DFT results

Mo40Al23Y20Zr17 metallic glass; r²SCAN (remark: a learned potential made the glass; this method failed its lab check); combined electronic and vibrational thermal conductivity at 100 K 1.76 W/m·K; combined electronic and vibrational thermal conductivity at 150 K 2.51 W/m·K; combined electronic and vibrational thermal conductivity at 200 K 3.22 W/m·K; combined electronic and vibrational thermal conductivity at 250 K 3.93 W/m·K; combined electronic and vibrational thermal conductivity at 400 K 6.05 W/m·K; combined electronic and vibrational thermal conductivity at 500 K 7.46 W/m·K
amorphous Mo44B26Zn18Al12; r²SCAN (remark: a learned potential made the glass; this method failed its lab check); combined electronic and vibrational thermal conductivity at 600 K 8.49 W/m·K
amorphous W59Cu41; r²SCAN (remark: a learned potential made the glass; this method failed its lab check); combined electronic and vibrational thermal conductivity at 100 K 2.04 W/m·K; combined electronic and vibrational thermal conductivity at 150 K 2.91 W/m·K; combined electronic and vibrational thermal conductivity at 200 K 3.75 W/m·K; combined electronic and vibrational thermal conductivity at 250 K 4.59 W/m·K; combined electronic and vibrational thermal conductivity at 400 K 7.12 W/m·K; combined electronic and vibrational thermal conductivity at 500 K 8.83 W/m·K
Ni41Cu24Al23P12 metallic glass; r²SCAN (remark: a learned potential made the glass; this method failed its lab check); combined electronic and vibrational thermal conductivity at 600 K 10.6 W/m·K
Al90La10 metallic glass; r²SCAN (remark: a learned potential made the glass; this method failed its lab check); combined electronic and vibrational thermal conductivity at 100 K 4.32 W/m·K; combined electronic and vibrational thermal conductivity at 150 K 6.42 W/m·K; combined electronic and vibrational thermal conductivity at 200 K 8.51 W/m·K; combined electronic and vibrational thermal conductivity at 250 K 10.6 W/m·K; combined electronic and vibrational thermal conductivity at 400 K 17.0 W/m·K; combined electronic and vibrational thermal conductivity at 500 K 21.3 W/m·K
Ni55Mo45 metallic glass; r²SCAN (remark: a learned potential made the glass; this method failed its lab check); combined electronic and vibrational thermal conductivity at 600 K 13.5 W/m·K
W76Si24 metallic glass; r²SCAN (remark: a learned potential made the glass; this method failed its lab check); combined electronic and vibrational thermal conductivity at 100 K 1.93 W/m·K; combined electronic and vibrational thermal conductivity at 150 K 2.73 W/m·K; combined electronic and vibrational thermal conductivity at 200 K 3.49 W/m·K; combined electronic and vibrational thermal conductivity at 250 K 4.24 W/m·K; combined electronic and vibrational thermal conductivity at 400 K 6.48 W/m·K; combined electronic and vibrational thermal conductivity at 500 K 7.99 W/m·K
Ni67W17Zr16 metallic glass; r²SCAN (remark: a learned potential made the glass; some cells are partly ordered; this method failed its lab check); combined electronic and vibrational thermal conductivity at 100 K 2.09 W/m·K; combined electronic and vibrational thermal conductivity at 150 K 2.98 W/m·K; combined electronic and vibrational thermal conductivity at 200 K 3.82 W/m·K; combined electronic and vibrational thermal conductivity at 250 K 4.63 W/m·K; combined electronic and vibrational thermal conductivity at 400 K 7.03 W/m·K; combined electronic and vibrational thermal conductivity at 500 K 8.62 W/m·K
amorphous Zr80B20; r²SCAN (remark: a learned potential made the glass; this method failed its lab check); combined electronic and vibrational thermal conductivity at 600 K 9.47 W/m·K
La44Ti26Ca24W6 metallic glass; r²SCAN (remark: a learned potential made the glass; the alloy has partly unmixed; this method failed its lab check); combined electronic and vibrational thermal conductivity at 600 K 8.22 W/m·K
Ca70Ti20La10 metallic glass; r²SCAN (remark: a learned potential made the glass; the alloy has partly unmixed; some cells are partly ordered; this method failed its lab check); combined electronic and vibrational thermal conductivity at 100 K 2.12 W/m·K; combined electronic and vibrational thermal conductivity at 150 K 3.05 W/m·K; combined electronic and vibrational thermal conductivity at 200 K 3.95 W/m·K; combined electronic and vibrational thermal conductivity at 250 K 4.84 W/m·K; combined electronic and vibrational thermal conductivity at 400 K 7.48 W/m·K; combined electronic and vibrational thermal conductivity at 500 K 9.21 W/m·K
Ni64Ir18P18 metallic glass; r²SCAN (remark: a learned potential made the glass; this method failed its lab check); combined electronic and vibrational thermal conductivity at 100 K 2.50 W/m·K; combined electronic and vibrational thermal conductivity at 150 K 3.61 W/m·K; combined electronic and vibrational thermal conductivity at 200 K 4.67 W/m·K; combined electronic and vibrational thermal conductivity at 250 K 5.71 W/m·K; combined electronic and vibrational thermal conductivity at 400 K 8.81 W/m·K; combined electronic and vibrational thermal conductivity at 500 K 10.9 W/m·K
amorphous Ni64Al20P16; r²SCAN (remark: a learned potential made the glass; this method failed its lab check); combined electronic and vibrational thermal conductivity at 600 K 10.5 W/m·K
Zr61Si39 metallic glass; r²SCAN (remark: a learned potential made the glass; this method failed its lab check); combined electronic and vibrational thermal conductivity at 100 K 1.54 W/m·K; combined electronic and vibrational thermal conductivity at 150 K 2.17 W/m·K; combined electronic and vibrational thermal conductivity at 200 K 2.76 W/m·K; combined electronic and vibrational thermal conductivity at 250 K 3.34 W/m·K; combined electronic and vibrational thermal conductivity at 400 K 5.07 W/m·K; combined electronic and vibrational thermal conductivity at 500 K 6.23 W/m·K
Ti64Ni36 metallic glass; r²SCAN (remark: a learned potential made the glass; this method failed its lab check); combined electronic and vibrational thermal conductivity at 600 K 8.40 W/m·K
Ta51Ti49 metallic glass; r²SCAN (remark: a learned potential made the glass; some cells are partly ordered; this method failed its lab check); combined electronic and vibrational thermal conductivity at 600 K 10.6 W/m·K